Simulation summary

Calculations on a surface Ti atom (bonded to 5 N, and to Ga of the adsorbate; level with the adsorbate-free surface's top heavy atom) beside the adsorbed product of the step GaMe3 → GaMe2* + Me* on clean TiN(100) surface (coverage 0.86 per nm²) with RPBE ΔSCF on r2SCAN+rVV10 geometries (remark: its lab check passed, but had no case like this; the program warned about the relaxation's electronic state; the product may have lower forms) yield a Ti 2p3/2 core-level shift with respect to the substrate line of -0.04 eV. Calculations on a surface Ti atom (bonded to 6 Si, and to O of the adsorbate; level with the adsorbate-free surface's top heavy atom) beside reacted SOCl2 (split into S (on Si and Ti), O (on Si and Ti) and 2 × Cl (on Ti)) on bare C54-TiSi2(001) (coverage 0.64 per nm²) with r2SCAN ΔSCF on r2SCAN+rVV10 geometries (remark: its lab check passed, but had no case like this; the thin slab distorts; the surface is metastable, as it has a lower form; other products may be lower) yield a Ti 2p3/2 core-level shift with respect to the substrate line of 0.81 eV, a ΔBE_initial(Ti 2p3/2) vs. substrate peak of 1.11 eV and a final-state relaxation term in BE(Ti 2p3/2) − BE(substrate Ti 2p3/2) of -0.30 eV. With HSE06 ΔSCF on r2SCAN+rVV10 geometries, we obtain for a surface Ti atom (bonded to 5 O, and to F of the adsorbate; 0.7 Å below the adsorbate-free surface's top heavy atom; one of 2 alike) beside intact adsorbed ClF3 on clean anatase TiO$_2$(101) (coverage 0.86 per nm²) (remark: its lab check passed, but had no case like this; at best metastable, as a reacted form is lower; less sure for a transition metal in a compound) a Ti 2p3/2 core-level shift with respect to the substrate line of -0.03 eV.